Al2SbTe4 [P4/nnc], at 600 K | r²SCAN+rVV10 | phonon frequency at 50% of cumulative κ_lat (grain size 100 nm): 30 cm-1 | phonon frequency at 90% of cumulative κ_lat (grain size 100 nm): 119 cm-1